First-principles data

| formula | symmetry | system | method | remark | result |
|---|---|---|---|---|---|
| ZrFe4Al8 | I4/mmm | spins ferromagnetic | WC | - | magnetic moment 0.36 μB per atom |
| CuCr2O4 | Fd-3m | +1.5% biaxial strain in the (111) plane | PBE | doubtful | density of states within about 0.4 eV of the Fermi level 0.515 states/eV per atom; spin polarisation near the Fermi level 98.67 % |
| Zn2Si2S3Te3 | No. 12 | - | PBE | - | density of states within about 0.2 eV of the Fermi level 0.283 states/eV per atom |
| Hf3S5Se | - | 2D sheet, +1.5% biaxial strain in its plane | rev-vdW-DF2 | - | electron effective mass 0.45 electron masses |
| HfZr2SiO8 | No. 82 | - | r²SCAN | doubtful | electron effective mass 3.01 electron masses |
| BaSrFeBiO6 | No. 216 | - | PBEsol | - | volume 13.7 Å³ per atom |
| Cu2CoAl | No. 156 | - | LDA (VWN) | doubtful | magnetic moment 0.21 μB per atom |
| Sr3Nb2VO9 | No. 164 | - | PBE+U | - | formation energy -3.17 eV per atom |